DFT results

TaNbN2 (space group P-6m2, #187), (11-20) slab, 8.9 Å film | DFT (PBE) | surface energy: 2.50 J/m²
Al2B3N5 (space group Cm, #8) | PBE+D3(BJ) | calculated widest gap near the Fermi level: 2.411 eV | calculated gap between filled and empty levels: 2.411 eV
ScBi2AlO6 (space group R3), neutral O vacancy (next to 1 Al), 30-atom cell, from the pure elements | MACE-MPA-0 (machine-learned potential) | formation energy: 4.55 eV
MgAg2 (space group Cmcm, #63), (001) slab, 11.9 Å film | WC | density of states within about 0.2 eV of the Fermi level: 0.342 states/eV per atom
ZrSn2S6, Sb_Sn center in a sheet, 1 in 6 | DFT (PBE) | lattice constant a: 3.686 Å | lattice constant b: 19.43 Å | height between the outermost atoms: 3.012 Å | mean distance from the doped site to its 6 nearest neighbours: 2.613 Å | change in area per atom: 0.341 %
InGa3Al2N6 (space group Cm, #8) | HSE06 hybrid DFT | calculated widest gap near the Fermi level: 3.069 eV | calculated gap between filled and empty levels: 3.069 eV
hexagonal-diamond Ge (space group P63/mmc), neutral Ge interstitial, 48-atom cell, from the pure elements | DFT (PBEsol) | formation energy: 2.77 eV
ZrPtGe (space group F-43m), Lu substituting for Zr, 1 in 8 | DFT (PBEsol) | lattice constant a: 6.152 Å | mean distance from the doped site to its 4 nearest neighbours: 2.720 Å | change in volume per atom: 0.947 %
MgBeO2 (space group P3m1), (11-20) surface, 10.5 Å film | DFT-LDA | ionization potential: 5.57 eV
La2O2Se (lanthanum oxyselenide) (space group P-3m1, #164), neutral v_La center, 30-atom cell | HSEsol (remark: doubtful: the moment doesn't fit the electron count, so bands are partly filled on this k-mesh) | calculated widest gap near the Fermi level: 2.440 eV | calculated gap between filled and empty levels: 0.000 eV | net spin moment of the cell: 2 μB | largest spin moment on one atom: 0.373 μB
BP (space group P63/mmc), sheet, 2 layers | HSE06 hybrid DFT (remark: doubtful: the k-points may have missed a band edge, or a crossing of bands) | calculated band gap: 0.84 eV [measured: bulk BP (adamantine, F-43m): band gap = 2.0 eV (300 K)]
NiAu (space group C2/m, #12), (001) slab, 12.9 Å film | DFT (PBEsol) | work function: 5.27 eV